Compound, Space group, Theory, Surface energy [J m-2]
CsLaTe4(113) slab, "P4/nbm, No. 125", r²SCAN, 0.34